rhombohedral bismuth(III) sulfide (space group R3̄m) / rev-vdW-DF2 / theoretical minimum direct band gap: 0.506 eV [experiment: Bi2S3 (Pnma): smallest direct gap = 1.7 eV (electrodeposited film)]
(010)-oriented orthorhombic ordered Sn₀.₅Ge₀.₅O₂ surface (space group Cmmm), 13.1 Å thick / DFT (PBEsol) / surface energy σ: 1.11 J m⁻²